{"formula": "N at the asymmetric 52.2° grain boundary (3 -4 0)/(2 -11 10) (Σ75) in fcc Cu", "case": "lowest arrangement found, 8.34 solute atoms per nm²", "xc": "DFT (PBEsol)", "remark": "not checked against measurements; the solute changed the boundary's structure; a lower structure may exist", "segregation energy from its most stable site in bulk Cu (negative if bound) (mean per solute atom) [eV]": -0.84}